{"compound": "reactant complex of the gas-phase abstraction MoHCp(CO)3 + O → MoCp(CO)3 + OH", "system": "triplet", "method": "PBE0-D3(BJ)//ωB97X-D3(BJ)", "remark": "not checked against measurements", "ΔH_298 with respect to the isolated reactants [kJ/mol]": -111.9}
{"compound": "the product complex of the gas-phase abstraction MoF6 + GeH3 → MoF5 + GeH3F", "system": "doublet", "method": "PBE0-D3(BJ)//ωB97X-D3(BJ)", "remark": "not checked against measurements", "ΔH_298 with respect to the isolated reactants [kJ/mol]": -223.4}
{"compound": "the reactant complex of the gas-phase ligand exchange RhHCl2 + AlH3 → RhH2Cl + AlH2Cl", "system": "triplet", "method": "PW6B95-D3(BJ)//ωB97X-D3(BJ)", "remark": "not checked against measurements", "ΔH_298 with respect to the isolated reactants [kJ/mol]": -97.9}
{"compound": "post-reaction complex of the gas-phase protolysis Al(N(CH3)2)3 + CH3SH → Al(N(CH3)2)2(CH3S) + HN(CH3)2", "system": "singlet", "method": "PBE0-D3(BJ)//ωB97X-D3(BJ)", "remark": "not checked against measurements", "ΔH_298 with respect to the isolated reactants [kJ/mol]": -139.7}
{"compound": "reactant complex of the gas-phase ligand exchange Al(CH3)2Cl + Si(CH3)3(N(CH3)2) → Al(N(CH3)2)(CH3)Cl + Si(CH3)4", "system": "singlet", "method": "PBE0-D3(BJ)//ωB97X-D3(BJ)", "remark": "not checked against measurements", "ΔH_298 with respect to the isolated reactants [kJ/mol]": -117.2}
{"compound": "pre-reactive complex for the protonolysis reaction MoCl3F + HF → MoCl2F2 + HCl in the gas phase", "system": "triplet", "method": "ωB97M-V//ωB97X-D3(BJ)", "remark": "not checked against measurements", "ΔH_298 with respect to the isolated reactants [kJ/mol]": -32.0}
{"compound": "intermediate of the gas-phase reaction HfCl4 + Si(OH)3(Si(OH)3) → Hf(Si(OH)3)Cl3 + SiCl(OH)3", "system": "singlet, whose only reacting bonds are the old Si-Si and the new Si-Cl, off the path; second reactant: a molecular model of an oxygen vacancy, which is an Si-Si bond; surface modeled: silica", "method": "r²SCAN-D4//ωB97X-D3(BJ)", "remark": "not checked against measurements", "ΔH_298 with respect to the isolated reactants [kJ/mol]": -96.5}
{"compound": "reactant complex of the gas-phase abstraction Rh(EtCp)(cod) + OH → Rh(cyclo[C(CHCH3)CHCHCHCH])(cod) + H2O", "system": "doublet; cod: 1,5-cyclooctadiene", "method": "ωB97M-V//ωB97X-D3(BJ)", "remark": "not checked against measurements", "ΔH_298 with respect to the isolated reactants [kJ/mol]": -68.0}
{"compound": "product complex of the gas-phase protolysis Sc(MeCp)3 + CH3OH → Sc(CH3O)(MeCp)2 + MeCpH", "system": "singlet; MeCpH: 1-methylcyclopentadiene", "method": "PW6B95-D3(BJ)//ωB97X-D3(BJ)", "remark": "not checked against measurements", "ΔH_298 with respect to the isolated reactants [kJ/mol]": -81.4}
{"compound": "exit-channel complex of the gas-phase InF3 + SiH2Cl2 → In(SiHCl2)F2 + HF silylation", "system": "singlet", "method": "PW6B95-D3(BJ)//ωB97X-D3(BJ)", "remark": "not checked against measurements", "ΔH_298 with respect to the isolated reactants [kJ/mol]": -65.3}
{"compound": "encounter complex of Ru(CH2CHCHCH2)(CO)2 and CH3CH2I en route to the oxidative-addition product Ru(CH2CHCHCH2)(C2H5)I(CO)2 in the gas phase", "system": "singlet", "method": "PBE0-D3(BJ)//ωB97X-D3(BJ)", "remark": "not checked against measurements", "ΔH_298 with respect to the isolated reactants [kJ/mol]": -89.2}
{"compound": "reactant complex of the gas-phase abstraction Ru(cod)(CO)3 + NH2 → Ru(cyclo[CH2CH2CHCHCH2CHCHCH])(CO)3 + NH3", "system": "doublet; cod: 1,5-cyclooctadiene", "method": "PW6B95-D3(BJ)//ωB97X-D3(BJ)", "remark": "not checked against measurements", "ΔH_298 with respect to the isolated reactants [kJ/mol]": -11.1}
{"compound": "complex formed between TiI4 and GeH3 prior to the gas-phase abstraction yielding TiI3 and GeH3I", "system": "doublet", "method": "ωB97M-V//ωB97X-D3(BJ)", "remark": "not checked against measurements", "ΔH_298 with respect to the isolated reactants [kJ/mol]": -6.4}
{"compound": "reactant complex of the gas-phase oxidative addition Ru(chd)(CO)2 + HBr → RuH(chd)Br(CO)2", "system": "singlet; chd: 1,3-cyclohexadiene", "method": "PW6B95-D3(BJ)//ωB97X-D3(BJ)", "remark": "not checked against measurements", "ΔH_298 with respect to the isolated reactants [kJ/mol]": -42.7}
{"compound": "reactant complex (RC) for IrF6 + (CH3)2NNH2 → Ir(CH3N(CH3)NH)F5 + HF (protolysis, gas phase)", "system": "quartet", "method": "ωB97M-V//ωB97X-D3(BJ)", "remark": "not checked against measurements; strong spin-orbit coupling is left out", "ΔH_298 with respect to the isolated reactants [kJ/mol]": -241.6}
{"compound": "entrance-channel complex of the gas-phase Sn(CH3)2Cl2 + Al(CH3)3 → Sn(CH3)3Cl + Al(CH3)2Cl exchange reaction", "system": "singlet", "method": "PBE0-D3(BJ)//ωB97X-D3(BJ)", "remark": "not checked against measurements", "ΔH_298 with respect to the isolated reactants [kJ/mol]": -44.8}
{"compound": "intermediate of the gas-phase oxidative addition Rh(MeCp) + SiHCl3 → RhH(SiCl3)(MeCp)", "system": "triplet, with both the old and the new bonds", "method": "ωB97M-V//ωB97X-D3(BJ)", "remark": "not checked against measurements", "ΔH_298 with respect to the isolated reactants [kJ/mol]": -129.4}
{"compound": "pre-reactive complex for the protonolysis reaction ScCl3 + PH3 → Sc(PH2)Cl2 + HCl in the gas phase", "system": "singlet", "method": "PW6B95-D3(BJ)//ωB97X-D3(BJ)", "remark": "not checked against measurements", "ΔH_298 with respect to the isolated reactants [kJ/mol]": -86.7}
{"compound": "entrance-channel complex of the gas-phase MoO2(C2H5)Br + Zn(C2H5)2 → MoO2(C2H5)2 + Zn(C2H5)Br exchange reaction", "system": "singlet", "method": "PW6B95-D3(BJ)//ωB97X-D3(BJ)", "remark": "not checked against measurements", "ΔH_298 with respect to the isolated reactants [kJ/mol]": -29.6}
{"compound": "reactant complex of the gas-phase abstraction Ni(Me-amd)2 + H → Ni(CH3NC(CH3)NCH2)(Me-amd) + H2", "system": "doublet; Me-amd: N,N'-dimethylacetamidinate", "method": "PW6B95-D3(BJ)//ωB97X-D3(BJ)", "remark": "not checked against measurements", "ΔH_298 with respect to the isolated reactants [kJ/mol]": -101.3}
{"compound": "intermediate of the gas-phase reaction Ru(C2H5)Cp(CO)2 + Si(OH)3(Si(OH)3) → Ru(Si(OH)3)(C2H5)(CO)2 + Si(OH)3(cyclo[CHCHCHCHCH])", "system": "singlet, whose only reacting bonds are the old Ru-C and the new Ru-Si; second reactant: a molecular model of an oxygen vacancy, which is an Si-Si bond; surface modeled: silica", "method": "r²SCAN-D4//ωB97X-D3(BJ)", "remark": "not checked against measurements", "ΔH_298 with respect to the isolated reactants [kJ/mol]": 94.2}
{"compound": "pre-reactive complex for the protonolysis reaction Ta(OH)3Br2 + H2O → Ta(OH)4Br + HBr in the gas phase", "system": "singlet", "method": "r²SCAN-D4//ωB97X-D3(BJ)", "remark": "not checked against measurements", "ΔH_298 with respect to the isolated reactants [kJ/mol]": -61.2}
{"compound": "the reactant complex of the gas-phase protolysis SnCl2 + HN(CH3)2 → Sn(N(CH3)2)Cl + HCl", "system": "singlet", "method": "PW6B95-D3(BJ)//ωB97X-D3(BJ)", "remark": "not checked against measurements", "ΔH_298 with respect to the isolated reactants [kJ/mol]": -104.2}
{"compound": "entrance-channel complex of the gas-phase MoOCl3 + Al(C2H5)3 → MoO(C2H5)Cl2 + Al(C2H5)2Cl exchange reaction", "system": "doublet", "method": "PW6B95-D3(BJ)//ωB97X-D3(BJ)", "remark": "not checked against measurements", "ΔH_298 with respect to the isolated reactants [kJ/mol]": -54.5}
{"compound": "reactant complex of the gas-phase protolysis Co(tmeda)Cl2 + (CH3)3CNH2 → Co((CH3)3CNH)(tmeda)Cl + HCl", "system": "quartet; tmeda: tetramethylethylenediamine", "method": "PBE0-D3(BJ)//ωB97X-D3(BJ)", "remark": "not checked against measurements", "ΔH_298 with respect to the isolated reactants [kJ/mol]": -51.2}
{"compound": "pre-reactive complex for the protonolysis reaction MoOCl3 + H2O2 → MoO(OOH)Cl2 + HCl in the gas phase", "system": "doublet", "method": "r²SCAN-D4//ωB97X-D3(BJ)", "remark": "not checked against measurements", "ΔH_298 with respect to the isolated reactants [kJ/mol]": -84.2}
{"compound": "VOCl3·(CH3)3CNH2 reactant complex preceding gas-phase protolysis to VO((CH3)3CNH)Cl2 + HCl", "system": "singlet", "method": "PBE0-D3(BJ)//ωB97X-D3(BJ)", "remark": "not checked against measurements", "ΔH_298 with respect to the isolated reactants [kJ/mol]": -70.5}
{"compound": "gas-phase pre-insertion complex of SiHCl3 and GeH2 leading to GeH3SiCl3", "system": "singlet", "method": "r²SCAN-D4//ωB97X-D3(BJ)", "remark": "not checked against measurements", "ΔH_298 with respect to the isolated reactants [kJ/mol]": -34.0}
{"compound": "an intermediate of the gas-phase ligand exchange Pt(CH3)2(cod) + GeH4 → PtH(CH3)(cod) + GeH3CH3", "system": "singlet, whose only reacting bonds are the old Pt-C and the new Pt-H; cod: 1,5-cyclooctadiene", "method": "r²SCAN-D4//ωB97X-D3(BJ)", "remark": "not checked against measurements", "ΔH_298 with respect to the isolated reactants [kJ/mol]": 15.8}
{"compound": "entrance-channel complex of the gas-phase Hf(CH3)2I2 + Al(CH3)3 → Hf(CH3)3I + Al(CH3)2I exchange reaction", "system": "singlet", "method": "PBE0-D3(BJ)//ωB97X-D3(BJ)", "remark": "not checked against measurements", "ΔH_298 with respect to the isolated reactants [kJ/mol]": -76.3}